InAs/In₀.₂₅Al₀.₇₅As₀.₅₆₂₅Sb₀.₄₃₇₅ heterojunction on a (001) InP substrate / HSE06 with spin–orbit coupling / conduction band step from InAs to In₀.₂₅Al₀.₇₅As₀.₅₆₂₅Sb₀.₄₃₇₅ 1.15 eV / valence band step from In₀.₂₅Al₀.₇₅As₀.₅₆₂₅Sb₀.₄₃₇₅ to InAs 0.0216 eV / theoretical E_g(InAs) 0.319 eV / theoretical E_g(In₀.₂₅Al₀.₇₅As₀.₅₆₂₅Sb₀.₄₃₇₅) 1.49 eV
In0.375Ga0.625As0.8125Sb0.1875/Al0.5Ga0.5As0.125Sb0.875 on InP(001) / HSE06 with spin–orbit coupling / conduction band step from In₀.₃₇₅Ga₀.₆₂₅As₀.₈₁₂₅Sb₀.₁₈₇₅ to Al₀.₅Ga₀.₅As₀.₁₂₅Sb₀.₈₇₅ 0.854 eV / valence band step from Al₀.₅Ga₀.₅As₀.₁₂₅Sb₀.₈₇₅ to In₀.₃₇₅Ga₀.₆₂₅As₀.₈₁₂₅Sb₀.₁₈₇₅ -0.340 eV / theoretical E_g(In₀.₃₇₅Ga₀.₆₂₅As₀.₈₁₂₅Sb₀.₁₈₇₅) 0.505 eV / theoretical E_g(Al₀.₅Ga₀.₅As₀.₁₂₅Sb₀.₈₇₅) 1.02 eV
AlAs₁₋ₓSbₓ (x = 0.625)/Hg₀.₄₃₇₅Zn₀.₅₆₂₅Se₀.₃₁₂₅Te₀.₆₈₇₅ heterojunction on a (110) ZnTe substrate / HSE06 with spin–orbit coupling (remark: this method failed a lab check: barrier for electrons) / conduction band step from AlAs₀.₃₇₅Sb₀.₆₂₅ to Hg₀.₄₃₇₅Zn₀.₅₆₂₅Se₀.₃₁₂₅Te₀.₆₈₇₅ -0.804 eV
InₓGa₁₋ₓAs (x = 0.625)/InₓAl₁₋ₓP (x = 0.5625) heterojunction on a (001) InP substrate / HSE06 with spin–orbit coupling / conduction band step from In₀.₆₂₅Ga₀.₃₇₅As to In₀.₅₆₂₅Al₀.₄₃₇₅P 0.761 eV / valence band step from In₀.₅₆₂₅Al₀.₄₃₇₅P to In₀.₆₂₅Ga₀.₃₇₅As 0.542 eV / theoretical E_g(In₀.₆₂₅Ga₀.₃₇₅As) 0.536 eV / theoretical E_g(In₀.₅₆₂₅Al₀.₄₃₇₅P) 1.84 eV
NaSbO₃/PbGeO₃ heterojunction on a (001) CaTiO₃ substrate / a dielectric-dependent hybrid with spin–orbit coupling (remark: this method failed a lab check: barrier for electrons) / conduction band step from NaSbO₃ to PbGeO₃ -1.22 eV
InₓGa₁₋ₓSb (x = 0.1875)/Al₀.₈₇₅Ga₀.₁₂₅As₀.₀₆₂₅Sb₀.₉₃₇₅ heterojunction on a (001) GaSb substrate / HSE06 with spin–orbit coupling / conduction band step from In₀.₁₈₇₅Ga₀.₈₁₂₅Sb to Al₀.₈₇₅Ga₀.₁₂₅As₀.₀₆₂₅Sb₀.₉₃₇₅ 0.527 eV / valence band step from Al₀.₈₇₅Ga₀.₁₂₅As₀.₀₆₂₅Sb₀.₉₃₇₅ to In₀.₁₈₇₅Ga₀.₈₁₂₅Sb 0.491 eV / theoretical E_g(In₀.₁₈₇₅Ga₀.₈₁₂₅Sb) 0.425 eV / theoretical E_g(Al₀.₈₇₅Ga₀.₁₂₅As₀.₀₆₂₅Sb₀.₉₃₇₅) 1.44 eV
InAs/In₀.₅Al₀.₅As₀.₇₅Sb₀.₂₅ heterojunction on a (001) In₀.₈₇₅Al₀.₁₂₅As substrate / HSE06 with spin–orbit coupling / conduction band step from InAs to In₀.₅Al₀.₅As₀.₇₅Sb₀.₂₅ 0.702 eV / valence band step from In₀.₅Al₀.₅As₀.₇₅Sb₀.₂₅ to InAs 0.0141 eV / theoretical E_g(InAs) 0.308 eV / theoretical E_g(In₀.₅Al₀.₅As₀.₇₅Sb₀.₂₅) 1.02 eV
In₀.₃₇₅Ga₀.₆₂₅As₀.₆₂₅P₀.₃₇₅/In₀.₅Al₀.₃₁₂₅Ga₀.₁₈₇₅P heterojunction on a (001) GaAs substrate / HSE06 with spin–orbit coupling / conduction band step from In₀.₃₇₅Ga₀.₆₂₅As₀.₆₂₅P₀.₃₇₅ to In₀.₅Al₀.₃₁₂₅Ga₀.₁₈₇₅P 0.355 eV / valence band step from In₀.₅Al₀.₃₁₂₅Ga₀.₁₈₇₅P to In₀.₃₇₅Ga₀.₆₂₅As₀.₆₂₅P₀.₃₇₅ 0.591 eV / theoretical E_g(In₀.₃₇₅Ga₀.₆₂₅As₀.₆₂₅P₀.₃₇₅) 1.25 eV / theoretical E_g(In₀.₅Al₀.₃₁₂₅Ga₀.₁₈₇₅P) 2.20 eV